DFT results

1. hydroxylated monoclinic HfO2(-111), with 2.3 terminal OH and 2.3 bridging OH per nm², Mo(CO)6 adsorbed, 1.31 nm² cell: transition-state theory on HSE06-D3(BJ)//r2SCAN+rVV10 (remark: not checked against measurements) Arrhenius activation energy of molecular desorption (250 °C) 0.87 eV, log10 of the rate constant of molecular desorption in s⁻¹ (150 °C) 7.2, log10 of the rate constant of molecular desorption in s⁻¹ (250 °C) 9.2, log10 of the rate constant of molecular desorption in s⁻¹ (350 °C) 10.6, log10 of the rate constant of molecular desorption in s⁻¹ (450 °C) 11.5
2. amorphous SiO2 with 4.1 OH per nm², (cyclopentadienyl)tris(dimethylamido)hafnium adsorbed on a full inhibitor layer of octylphosphonic acid (bound by OctPO3H2 + OH* → PC8H18O3* + H2O; 4.1 per nm²), 1.45 nm² cell: rev-vdW-DF2//r2SCAN+rVV10 (remark: not checked against measurements; one patch of a glass that a learned potential made; the slab has a lower form) molecular adsorption energy (negative if bound) -0.63 eV
3. bare tungsten(110), isopropoxodimethylaluminium adsorbed on a full inhibitor layer of aniline (bound by aniline → C6H6N* + ½ H2; 2.7 per nm²), less one molecule per cell,, supercell area 1.48 nm², p_gas = 10 Pa: transition-state theory on optB88-vdW//r2SCAN+rVV10 (remark: not checked against measurements; with estimated vibrations) log10 of the equilibrium fractional coverage by the intact molecule, ignoring reactions (250 °C) 0.0
4. bare molybdenum(110), bis(cyclopentadienyl)dihydridomolybdenum adsorbed on a full inhibitor layer of acetic acid (bound by AcOH → C2H3O* + O* + ½ H2; 3.9 per nm²), cell footprint 1.54 nm²: rev-vdW-DF2//r2SCAN+rVV10 (remark: not checked against measurements) molecular adsorption energy (negative if bound) -0.71 eV
5. Si(100)-(2×1), with one OH and one H on each dimer, and every OH on the same side of the row, reaction Si-H* + MoCl5 → Si-Cl* + MoHCl4, 1.18 nm² cell, gas at 10 Pa: transition-state theory on optB88-vdW//r2SCAN+rVV10 (remark: r2SCAN+rVV10 missed its lab check on sticking probabilities; a lower path may exist; a lower, reacted state exists; includes a surface proton's move; with estimated vibrations) log10 of the rate constant of the reaction from the adsorbed state in s⁻¹ (250 °C) 2.4
6. bare TiN(100), reaction [C2H5O]* + Ru(chd)(CO)3 → [C2H5O]Ru(chd)(CO)2* + CO (Ru(chd)(CO)3 = tricarbonyl(1,3-cyclohexadiene)ruthenium) at a full inhibitor layer of ethanol (bound by EtOH → C2H5O* + ½ H2; 6.7 per nm²), 1.78 nm² cell, gas at 10 Pa: transition-state theory on r2SCAN+rVV10 (remark: not checked against measurements; from a constrained structure, not a true saddle; its electronic state is in doubt; with estimated vibrations) log10 of the prefactor of the reaction from the adsorbed state in s⁻¹ (250 °C) 12.3, log10 of the rate constant of the reaction from the adsorbed state in s⁻¹ (250 °C) -40.6
7. bare Ru(10-10), reaction Ru(EtCp)2 → C14H17Ru* + H* (by C-H scission; Ru(EtCp)2 = bis(ethylcyclopentadienyl)ruthenium) at a full inhibitor layer of (dimethylamino)trimethylsilane (bound by SiMe3(NMe2) → SiC5H14N* + ½ H2; 2.2 per nm²), 0.92 nm² cell, gas at 10 Pa: transition-state theory on r2SCAN+rVV10 (remark: not checked against measurements; its electronic state is in doubt; r2SCAN+rVV10's magnetism here may be an artefact; with estimated vibrations) Arrhenius activation energy of the reaction from the adsorbed state (250 °C) 0.49 eV, log10 of the prefactor of the reaction from the adsorbed state in s⁻¹ (250 °C) 13.6, log10 of the rate constant of the reaction from the adsorbed state in s⁻¹ (250 °C) 8.9
8. H-covered Si0.5Ge0.5(100)-(2×1) in which both atoms of every dimer carry one H each, SiCl4 adsorbed, cell footprint 1.22 nm²: rev-vdW-DF2//r2SCAN+rVV10 (remark: not checked against measurements; one random arrangement of the alloy) molecular adsorption energy (negative if bound) -0.30 eV
9. H-terminated Ge(100)-(2×1), one H per surface dimer atom, reaction Ru(tmm)(CO)3 → Ru(tmm)(CO)2* + CO (Ru(tmm)(CO)3 = tricarbonyl(trimethylenemethane)ruthenium), supercell area 1.28 nm², p_gas = 10 Pa: transition-state theory on r2SCAN+rVV10 (remark: this method missed its lab check on sticking probabilities; with estimated vibrations) log10 of the prefactor of the reaction from the adsorbed state in s⁻¹ (250 °C) 13.8, log10 of the rate constant of the reaction from the adsorbed state in s⁻¹ (250 °C) -1.8
10. bare cubic-phase TaN(100) with a distortion, reaction Hacac → C5H8O2* (in which its C bonds to the surface's N; Hacac = acetylacetone (enol)), cell footprint 1.54 nm²: r2SCAN+rVV10 (remark: a structure isn't fully relaxed; the ideal slab's distortion is peculiar to this cell) length of the new C-N bond in the product 1.48 Å
11. bare copper(111), reaction [C4H9S]* + Si(NCO)4 → NCO* + [C4H9S]Si(NCO)3 at a full inhibitor layer of butanethiol (bound by BuSH → C4H9S* + ½ H2; 6.1 per nm²), less one molecule per cell,, supercell area 1.48 nm², p_gas = 10 Pa: transition-state theory on optB88-vdW//r2SCAN+rVV10 (remark: not checked against measurements; with estimated vibrations) log10 of the net rate per site in s⁻¹, ignoring competing reactions (150 °C) -16.7, log10 of the net rate per site in s⁻¹, ignoring competing reactions (250 °C) -13.9, log10 of the net rate per site in s⁻¹, ignoring competing reactions (350 °C) -12.0
12. amorphous Al2O3 with 7.2×10¹⁴ OH/cm², trimethylindium adsorbed on a full inhibitor layer of aniline (bound by aniline + OH* → C6H6N* + H2O; 4.5 per nm²), cell footprint 1.11 nm²: transition-state theory on HSE06-D3(BJ)//r2SCAN+rVV10 (remark: not checked against measurements; one patch of a glass that a learned potential made; the slab has a lower form; with estimated vibrations) Arrhenius activation energy of molecular desorption (250 °C) 0.42 eV, log10 of the rate constant of molecular desorption in s⁻¹ (150 °C) 11.3, log10 of the rate constant of molecular desorption in s⁻¹ (250 °C) 12.3, log10 of the rate constant of molecular desorption in s⁻¹ (350 °C) 12.9